At the r2SCAN level, alpha-KGdW(11-1) surface (outermost layer O, subsurface K) shows a moment within spheres of topmost atoms (Gd) of 6.84 μB.

At the r2SCAN level, Ti<sub>5</sub>Te<sub>4</sub>(110) surface in I4/m (outermost layer Te, subsurface Ti) shows a moment within spheres of topmost atoms (Ti) of 1.23 μB.